NiB4 (R-3m), +2% biaxial strain in the (0001) plane, other dimensions held by SG4 → density of states within about 0.2 eV of the Fermi level 0.180 states/eV per atom, energy relative to the unstrained cell 9.240 meV/atom, mean in-plane stress, positive in tension 10.08 GPa
Hf3ZrC4 (P4/mmm) by r2SCAN → density of states within about 0.2 eV of the Fermi level 0.125 states/eV per atom
ScZr2Zn6 (P6/mmm) by TM (remark: doubtful: the cell isn't fully relaxed) → density of states within about 0.2 eV of the Fermi level 0.682 states/eV per atom
Ta2SiB (P6_3/mmc), on the lattice of Ta2GaB by r2SCAN → density of states within about 0.2 eV of the Fermi level 0.320 states/eV per atom
ZrTiN2 (P-6m2) by LDA → density of states within about 0.2 eV of the Fermi level 0.266 states/eV per atom, mean Fermi velocity 4.371 10⁵ m/s
W2Nb (Cmcm), -1.2% biaxial strain in the (100) plane by rMS-RPBEl → density of states within about 0.2 eV of the Fermi level 0.403 states/eV per atom
Mn2InAl (P4/mmm), on the lattice of Mn2InGa by rev-vdW-DF2 → density of states within about 0.2 eV of the Fermi level 0.444 states/eV per atom, mean Fermi velocity 4.102 10⁵ m/s, spin polarisation near the Fermi level -21.59 %, largest spin moment on one atom 2.447 μB
MoNi4 (I4/m), +3% biaxial strain in the (001) plane by LDA (VWN) → density of states within about 0.2 eV of the Fermi level 0.972 states/eV per atom
CuGaAl (F-43m) by HSE06 → density of states within about 0.2 eV of the Fermi level 0.230 states/eV per atom, mean Fermi velocity 14.11 10⁵ m/s
SrInB2O6 (R-3) by HSE06 → density of states within about 0.2 eV of the Fermi level 0.467 states/eV per atom
Pd3Cd (Pm-3m) by r2SCAN → density of states within about 0.2 eV of the Fermi level 0.919 states/eV per atom
Sc6Al2CN (Fm-3m) by r2SCAN → density of states within about 0.2 eV of the Fermi level 0.316 states/eV per atom